Computed values

- AlAs, B incorporated on the As sublattice (B_As): HSE shortest B–Al bond length, q = 0 2.13 Å, off-center displacement of B (charge state 0) 0.15 Å, shortest B–Al bond length, q = -2 2.08 Å, off-center displacement of B (charge state -2) 0.03 Å
- alpha-AlF3, B incorporated on the F sublattice (B_F): HSE (remark: this charge state isn't settled) shortest B–Al bond length, q = -3 2.04 Å, off-center displacement of B (charge state -3) 1.01 Å